Computed values

According to r2SCAN+rVV10, a surface Cu atom (bonded to 8 Cu, and to O of the adsorbate; 0.1 Å above the adsorbate-free surface's top heavy atom; one of 4 alike) beside reacted O3 (split into O (on Cu) and O2 (on Cu)) on Cu(100) (clean surface) (adsorbed at an areal density of 0.99/nm²) (remark: other products may be lower) has a shortest bond length Cu-Cu of 2.45 Å, a longest bond length Cu-Cu of 2.62 Å and a bond length Cu-O (to the adsorbate) of 1.91 Å.